Formula	System	Theory	Remark	Adsorbate binding energy E$_b$ (more negative = stronger binding) [eV]
adsorbed Si$_5$H$_{12}$ on alpha-cristobalite SiO$_2$(101), 4.9 single SiOH/nm²	adsorbed as the whole molecule, 0.61 per square nanometre	r²SCAN+rVV10	this method missed its lab check	-0.56